Computed values

Compound	Space group	Theory	Result
Sn$_{2}$MgPbCl$_{8}$	P2/m	r2SCAN with spin–orbit coupling	valence-band spin-splitting energy 0.00 meV; spin-splitting parameter α of the valence band 0.00 eV Å; magnitude of the conduction-band spin splitting 0.00 meV; coefficient α of the linear-in-k spin splitting in the conduction band 0.00 eV Å
cesium lead carbonate fluoride	P-6m2	r2SCAN with spin–orbit coupling	valence-band spin-splitting energy 11 meV; magnitude of the conduction-band spin splitting 320 meV
Ba(OH)I·4H$_{2}$O	P-1	r2SCAN with spin–orbit coupling	valence-band spin-splitting energy 0.00 meV; spin-splitting parameter α of the valence band 0.00 eV Å; magnitude of the conduction-band spin splitting 0.00 meV; coefficient α of the linear-in-k spin splitting in the conduction band 0.00 eV Å
KGaPO$_{4}$F	Pna2$_{1}$	r2SCAN with spin–orbit coupling	valence-band spin-splitting energy 0.00 meV; magnitude of the conduction-band spin splitting 0.00 meV
C4H5ON2Br	P-1	r2SCAN with spin–orbit coupling	valence-band spin-splitting energy 0.00 meV; spin-splitting parameter α of the valence band 0.00 eV Å; magnitude of the conduction-band spin splitting 0.00 meV; coefficient α of the linear-in-k spin splitting in the conduction band 0.00 eV Å
Sr5W2N7	P-1	r2SCAN with spin–orbit coupling	valence-band spin-splitting energy 0.00 meV; spin-splitting parameter α of the valence band 0.00 eV Å; magnitude of the conduction-band spin splitting 0.00 meV; coefficient α of the linear-in-k spin splitting in the conduction band 0.00 eV Å
SnAgYS$_{4}$	Imma	r2SCAN with spin–orbit coupling	valence-band spin-splitting energy 0.00 meV; spin-splitting parameter α of the valence band 0.00 eV Å; magnitude of the conduction-band spin splitting 0.00 meV; coefficient α of the linear-in-k spin splitting in the conduction band 0.00 eV Å
RbLi6SbO6	R-3m	r2SCAN with spin–orbit coupling	valence-band spin-splitting energy 0.00 meV; spin-splitting parameter α of the valence band 0.00 eV Å; magnitude of the conduction-band spin splitting 0.00 meV; coefficient α of the linear-in-k spin splitting in the conduction band 0.00 eV Å
LaPb$_{6}$O$_{7}$Br	Cmcm	r2SCAN with spin–orbit coupling	valence-band spin-splitting energy 0.00 meV; spin-splitting parameter α of the valence band 0.00 eV Å; magnitude of the conduction-band spin splitting 0.00 meV; coefficient α of the linear-in-k spin splitting in the conduction band 0.00 eV Å
K4Ta2S11	P-1	r2SCAN with spin–orbit coupling	valence-band spin-splitting energy 0.00 meV; spin-splitting parameter α of the valence band 0.00 eV Å; magnitude of the conduction-band spin splitting 0.00 meV; coefficient α of the linear-in-k spin splitting in the conduction band 0.00 eV Å
MgS2	Pa-3	r2SCAN with spin–orbit coupling	valence-band spin-splitting energy 0.00 meV; spin-splitting parameter α of the valence band 0.00 eV Å; magnitude of the conduction-band spin splitting 0.00 meV; coefficient α of the linear-in-k spin splitting in the conduction band 0.00 eV Å
Ag8SiTe6	Pmn21	r2SCAN with spin–orbit coupling	valence-band spin-splitting energy 19 meV; spin-splitting parameter α of the valence band 0.67 eV Å; magnitude of the conduction-band spin splitting 10 meV; coefficient α of the linear-in-k spin splitting in the conduction band 0.33 eV Å